Simulation summary

When MgO (space group Fm-3m) (+2.4% biaxial strain in the (001) plane, other dimensions held) is calculated with GW (G0W0@PBE), the calculated band-gap energy is 6.57 eV. Experiment gives unstrained MgO (Fm-3m) a band gap of 7.6 eV.